compound & space group & system & theory & atomic spin population (Voronoi partitioning) [electrons] \\
\hline
monoclinic HfO2 & P21/c & Sr on Hf's site next to Ta on Hf's site, charge 0, spin 1/2, about C1 symmetry, nucleus: Hf with 7 O at 2.02 to 2.46 Å, 2.03 Å from the atom with the most spin & r²SCAN on HSE06 geometries & -0.014 \\